Calculated properties

Formula; Symmetry; Theory; Remark; Electron effective mass [electron masses]
ZnScAlSe2Te2; #5; r²SCAN; -; 0.52
Ba2LuBiAu2Te6; #12; HISS+SOC; -; 0.32
C10H6I6N2O2; #2; TASK; doubtful; 4.47
Na2ZnSiTe4; #82; HSE06; doubtful: it relaxed to a cell whose proportions differ from the given one's by over 8%; 1.32